Task: estimate the GGA-PBEsol result for orthorhombic ordered Mg0.5Zn0.5Se [#65].
Answer: Debye temperature from elastic wave velocities 212.8 K

Q: What does MACE-MPA-0 (machine-learned potential) give for hexagonal Zr3FeCo2Ga3 [#189]?
A: The Debye temperature from elastic wave velocities is 348.8 K.

Q: What does GGA-PBEsol give for rhombohedral KCrSeTe [#160]?
A: The Debye temperature from elastic wave velocities is 253.1 K.

Task: estimate the PET-OMat-S (machine-learned potential) result for orthorhombic Re3Fe3AlGa [#69].
Answer: Debye temperature from elastic wave velocities 326.0 K

Task: estimate the SevenNet-0 (machine-learned potential) result for wolframite-type GaNbO4.
Answer: Debye temperature from elastic wave velocities 503.2 K

Q: What does PET-MAD-S 1.6 (machine-learned potential) give for tetragonal La2Os4GaCu3C2 [#107]?
A: The Debye temperature from elastic wave velocities is 319.7 K.

Task: estimate the GGA-PBEsol result for orthorhombic SrMg4Ga2 [#65].
Answer: Debye temperature from elastic wave velocities 331.6 K

Task: estimate the GGA-PBEsol result for Ti2NbSi6 [C222].
Answer: Debye temperature from elastic wave velocities 738.2 K

Task: estimate the PET-OMat-S (machine-learned potential) result for tetragonal Sc4BiTe2Se [#139].
Answer: Debye temperature from elastic wave velocities 244.7 K

Task: estimate the r²SCAN result for monoclinic W3SiGe5 [#5].
Answer: Debye temperature from elastic wave velocities 422.6 K

Task: estimate the GGA-PBEsol result for monoclinic Zr2NiCu [#11].
Answer: Debye temperature from elastic wave velocities 313.6 K

Task: estimate the GGA-PBEsol result for tetragonal Ba2Sr2S3O [#139].
Answer: Debye temperature from elastic wave velocities 291.7 K

Q: What does r²SCAN give for orthorhombic Ag2NiAu [#65]?
A: The Debye temperature from elastic wave velocities is 231.6 K.

Q: What does GGA-PBEsol give for monoclinic TaIrO4 [#12]?
A: The Debye temperature from elastic wave velocities is 350.6 K.

Task: estimate the GGA-PBEsol result for monoclinic Zr5NO2 [#15].
Answer: Debye temperature from elastic wave velocities 530.8 K

Q: What does PET-MAD-S 1.6 (machine-learned potential) give for orthorhombic ordered In0.2Ga0.8As0.2Sb0.8 [#44]?
A: The Debye temperature from elastic wave velocities is 249.3 K.

Q: What does GAM give for triclinic ordered Ba0.5Sr0.5Al2O4 [#1]?
A: The Debye temperature from elastic wave velocities is 437.0 K.

Task: estimate the PET-MAD-S 1.6 (machine-learned potential) result for Fr9Bi2Sb [Immm] (remark: doubtful: it relaxed to a cell whose proportions differ from the given one's by over 8%).
Answer: Debye temperature from elastic wave velocities 78.23 K

Task: estimate the MACE-MPA-0 (machine-learned potential) result for EuCuGa2 [Cmcm].
Answer: Debye temperature from elastic wave velocities 227.6 K

Q: What does r²SCAN give for tetragonal ordered BaMnAl2.5In0.5 [#139]?
A: The Debye temperature from elastic wave velocities is 370.7 K.

Q: What does r²SCAN give for tetragonal CsRbPdH4 [#119]?
A: The Debye temperature from elastic wave velocities is 147.9 K.

Task: estimate the GGA-PBEsol result for La2RhPdGe4 [Amm2].
Answer: Debye temperature from elastic wave velocities 286.2 K

Task: estimate the GGA-PBEsol result for rhombohedral Pb4CdSTe4 [#166].
Answer: Debye temperature from elastic wave velocities 171.8 K

Task: estimate the PET-OMAD-S (machine-learned potential) result for orthorhombic Rb2CaSn [#63].
Answer: Debye temperature from elastic wave velocities 91.26 K